Calculations on Cs2SrF4 (I4/mmm) with mBEEF yield an average electron effective mass of 0.53 m0. With LDA, we obtain for Mg3O6Sn2Zn (P4mm) (P = 3 GPa) an average electron effective mass of 0.32 m0. With TASK, we obtain for NiAs-type BaO (P63/mmc) (at 16 GPa) an average electron effective mass of 0.45 m0. In experiments on BaO (phase not stated) at ambient pressure, the electron mass is 0.59 m_e (600 K, Hall mobility). With TM, we obtain for HfMgTe4Tl2 (P4/nbm) an average electron effective mass of 0.31 m0.